DFT results

Formula, Symmetry, Case, Functional, Calculated E_gap [eV], experimental value
monoclinic NiAuZn3, P21/m, "(010)-oriented surface, slab thickness = 3.7 Å", HSE06, 0.00, -
Fe5Si, P-3m1, "(10-10) surface, 6.8 Å film", HSE06, 0.00, -
orthorhombic LuCuCoAs2, F222, -, PBEsol, 0.00, -
ScCuIn, P63/mmc, "(11-20) surface, 6.7 Å film", HISS, 0.00, -
AuSnAs, -, "(11-20) film, about 8 Å thick (on the ordered crystal's own axes), with Ag for the outermost Au", r2SCAN, 0.00, -
orthorhombic PtZn3, Pmmn, "(100)-oriented surface, slab thickness = 6.5 Å", optB88-vdW, 0.00, -
trigonal RbMgRhCl6, P312, "(11-20)-oriented surface, slab thickness = 12.5 Å", HISS, 3.42, -
cubic Ti4Nb4Mo4Co3Cu, P-43m, -, HISS, 0.00, -
Y2Cu2O5, C2/m, "(100) surface, 5.7 Å film", HSE06, 0.00, -
rhombohedral RbSbTe2, R3m, "(11-20)-oriented surface, slab thickness = 6.7 Å", HISS, 1.32, -
cubic NH4At, P-43m, -, SG4, 2.30, -
rhombohedral Pb3CdS2Se2, R-3m, "(11-20)-oriented surface, slab thickness = 8.3 Å", HISS+SOC, 2.00, -
tetragonal YGe, I41/amd, "(001)-oriented surface, slab thickness = 16.0 Å", r2SCAN, 0.00, "bulk YGe (Cmcm): band gap = 0 eV (metallic, no gap)"
tetragonal SrMg2AuGa, I4mm, "(100)-oriented surface, slab thickness = 4.4 Å", HSE06, 0.00, -
TiVSn, I4/mmm, "(001) surface, 14.3 Å film", HSE12s, 0.00, -
tetragonal YAgSe2, P-421m, "(001)-oriented surface, slab thickness = 8.6 Å", HSEsol, 2.74, -